Ag8LaTe6 in R-3, no. 148 by DFT-PBEsol (remark: without LO-TO splitting) => highest phonon wavenumber at q = 0 (without LO–TO splitting) 161 1/cm
CuSrO6I in P312, no. 149 by DFT-PBEsol (remark: without LO-TO splitting) => highest phonon wavenumber at q = 0 (without LO–TO splitting) 680 1/cm
CdLiCsTe2 in I-4m2, no. 119 by DFT-PBEsol (remark: without LO-TO splitting) => highest phonon wavenumber at q = 0 (without LO–TO splitting) 277 1/cm
BiNi2LaSb in P4/nmm, no. 129 by MACE-MPA-0 (machine-learned potential) (remark: without LO-TO splitting) => highest phonon wavenumber at q = 0 (without LO–TO splitting) 218 1/cm
Zr3B4 in Immm, no. 71 by SevenNet-0 (machine-learned potential) (remark: without LO-TO splitting) => highest phonon wavenumber at q = 0 (without LO–TO splitting) 613 1/cm
NbTi5 in Amm2, no. 38 by DFT-PBEsol (remark: without LO-TO splitting) => highest phonon wavenumber at q = 0 (without LO–TO splitting) 242 1/cm
Zn3Zr2Sc in P4/mmm, no. 123 by DFT-PBEsol (remark: without LO-TO splitting) => highest phonon wavenumber at q = 0 (without LO–TO splitting) 213 1/cm
ZnCaSbH in R-3m, no. 166 by MACE-MPA-0 (machine-learned potential) (remark: without LO-TO splitting) => highest phonon wavenumber at q = 0 (without LO–TO splitting) 1261 1/cm
ordered In1.5Al0.5O3 in P-6m2, no. 187 by SevenNet-0 (machine-learned potential) (remark: without LO-TO splitting) => highest phonon wavenumber at q = 0 (without LO–TO splitting) 684 1/cm
GaNiPdBa in R3m, no. 160 by MACE-MPA-0 (machine-learned potential) (remark: without LO-TO splitting) => highest phonon wavenumber at q = 0 (without LO–TO splitting) 184 1/cm
CuPt5 in C2/m, no. 12 by DFT-PBEsol (remark: without LO-TO splitting) => highest phonon wavenumber at q = 0 (without LO–TO splitting) 209 1/cm
Ag2AuSiSe4 in I-42m, no. 121 by DFT-PBEsol (remark: without LO-TO splitting) => highest phonon wavenumber at q = 0 (without LO–TO splitting) 380 1/cm